Calculated properties

tetragonal ZrTiZnAl (P4mm) / r2SCAN / colour CIELAB (L*) 77 / colour CIELAB (a*) 0.00 / colour CIELAB (b*) 4 / colour CIELAB (C*) 4
tetragonal Ca2MgAu3Al4 (P-4m2) / r2SCAN / colour CIELAB (L*) 81 / colour CIELAB (a*) 3 / colour CIELAB (b*) 13 / colour CIELAB (C*) 14
cubic TlCu3S3 (Pm-3n) / r2SCAN / colour CIELAB (L*) 47 / colour CIELAB (a*) -9 / colour CIELAB (b*) -15 / colour CIELAB (C*) 17
rhombohedral Sr2CaPd9 (R-3m) / r2SCAN / colour CIELAB (L*) 80 / colour CIELAB (a*) -1 / colour CIELAB (b*) 6 / colour CIELAB (C*) 6
Sr3Mg3In8 (Immm) / r2SCAN / colour CIELAB (L*) 85 / colour CIELAB (a*) -1 / colour CIELAB (b*) -2 / colour CIELAB (C*) 2
ScHfSb (I4/mmm) / r2SCAN / colour CIELAB (L*) 71 / colour CIELAB (a*) 7 / colour CIELAB (b*) 5 / colour CIELAB (C*) 9
tetragonal Ni5SiSb (P4/mmm) / r2SCAN / colour CIELAB (L*) 79 / colour CIELAB (a*) 2 / colour CIELAB (b*) 8 / colour CIELAB (C*) 8
orthorhombic Hf6Rh5Pd (Immm) / r2SCAN / colour CIELAB (L*) 72 / colour CIELAB (a*) 14 / colour CIELAB (b*) 18 / colour CIELAB (C*) 23
orthorhombic LaRu2SbN (Cmcm) / r2SCAN / colour CIELAB (L*) 76 / colour CIELAB (a*) 1 / colour CIELAB (b*) 1 / colour CIELAB (C*) 2
L10 PtZn / r2SCAN / colour CIELAB (L*) 80 / colour CIELAB (a*) 0.00 / colour CIELAB (b*) 5 / colour CIELAB (C*) 5
monoclinic NiAuSn4 (P21/c) / r2SCAN / colour CIELAB (L*) 87 / colour CIELAB (a*) 0.00 / colour CIELAB (b*) 1 / colour CIELAB (C*) 1
tetragonal La2IrPdAu (P4/nmm) / r2SCAN / colour CIELAB (L*) 77 / colour CIELAB (a*) 1 / colour CIELAB (b*) 0.00 / colour CIELAB (C*) 1
trigonal LiLaZn2Ge2 (P-3m1) / r2SCAN / colour CIELAB (L*) 75 / colour CIELAB (a*) 0.00 / colour CIELAB (b*) 0.00 / colour CIELAB (C*) 0.00
MgIrAgZn (F-43m) / r2SCAN / colour CIELAB (L*) 84 / colour CIELAB (a*) -1 / colour CIELAB (b*) 10 / colour CIELAB (C*) 10
cubic VCr4Al (F-43m) / r2SCAN / colour CIELAB (L*) 85 / colour CIELAB (a*) -2 / colour CIELAB (b*) 2 / colour CIELAB (C*) 3
Y2MnAuC (P4/mmm) / r2SCAN / colour CIELAB (L*) 73 / colour CIELAB (a*) -6 / colour CIELAB (b*) 3 / colour CIELAB (C*) 6